Simulation summary

MgZn₄O₅ (I4̄, No. 82), biaxially strained by -1% in the (001) plane
functional: GGA-PBEsol
hole effective mass (harmonic mean over directions): 0.565 m₀
strain energy: 0.809 meV atom⁻¹
average in-plane stress (tensile positive): -1.019 GPa

Ba₂ZrPbO₆ (P4/mmm, No. 123), uniaxial [001] strain of +3%
functional: LDA (VWN)
remark: doubtful: the gap is so narrow that the bands may be inverted
hole effective mass (harmonic mean over directions): 1.551 m₀